Simulation summary

crystal, space group, theory, result
LiBaVF6, "C2, no. 5", r2SCAN+U, mean Bader basin volume (Li) 2.9 Å³; mean Bader basin volume (Ba) 25.9 Å³; mean Bader basin volume (V) 7.8 Å³; mean Bader basin volume (F) 15.9 Å³
La2Rh4AuSb3, "P-4m2, no. 115", r2SCAN, reflectance (450 nm) 47 %; reflectance (550 nm) 49 %; reflectance (633 nm) 46 %; reflectance (650 nm) 47 %